## Al5P2As3 (R3m, No. 160), under biaxial strain of +0.5% in the (0001) plane
PBE+D3(BJ) results
hole effective mass m_h* harmonically averaged over directions: 0.291 mₑ
ΔE vs. the undeformed cell: 0.585 meV atom⁻¹
mean in-plane normal stress in the tension-positive convention: 0.856 GPa

## Al4N3F3 (C2, No. 5), under biaxial strain of +1% in the (001) plane
GGA-PBEsol results
hole effective mass m_h* harmonically averaged over directions: 2.080 mₑ